First-principles data

| crystal | system | functional | remark | C_Q(⁷¹Ga) [MHz] | asymmetry parameter of the nuclear quadrupole interaction |
|---|---|---|---|---|---|
| amorphous-phase InGaZnO4 | Ga atom (bonded to 4 O; 3.46 Å from the defect) at an O vacancy holding one H (charge +1; as H on metal; the missing O was bonded to 1 Ga and 2 Zn; nearest metals Zn at 1.8 Å, Zn at 2.6 Å, Ga at 3.5 Å, Zn at 3.6 Å and Zn at 3.6 Å) | DFT (r2SCAN) | such values missed their lab check; a learned potential made the glass; includes a lasting rearrangement of the glass | 8.0 | 0.27 |